Calculated properties

According to HSE, Ag4IrCu (#97) (lattice parameters set to Mg4IrCu values) has a calculated band gap of 0.00 eV.

According to GW (G0W0@HSE06), KLiS (#187) has a calculated band gap of 4.73 eV.

At the MGGAC level, Cs2ThAu2Se4 (#12) (lattice parameters set to Rb2ThAu2Se4 values) shows a calculated band gap of 1.43 eV.

At the r2SCAN+D3(BJ)-ATM level, CdMg7S5Se3 (#156) shows a calculated band gap of 2.85 eV.

According to HSE, CuSn (P2/m) has a calculated band gap of 0.00 eV.

According to DFT-LDA, AlB (#166) (lattice parameters set to MgB values) has a calculated band gap of 0.00 eV.

According to GGA-PBEsol, Ti3NbC2N2 (#99) has a calculated band gap of 0.00 eV.

At the HSE level, VRuP (#216) shows a calculated band gap of 1.14 eV.

In experiments on AlP (F-43m) at ambient pressure, the band gap is 2.45 eV (300 K). At the DD-RSH-CAM level, wurtzite AlP (external pressure of 0.5 GPa) shows a calculated band gap of 2.74 eV.

At the r²SCAN level, Ba3HfZrTiO9 (#156) shows a calculated band gap of 3.06 eV.

According to r²SCAN, In3Al3P2Sb4 (P3m1) (at 3 GPa) has a calculated band gap of 0.00 eV.

According to HSEsol, CuV2O6 (#2) (+1% [001] uniaxial strain, lateral dimensions fixed) has a calculated band gap of 3.38 eV.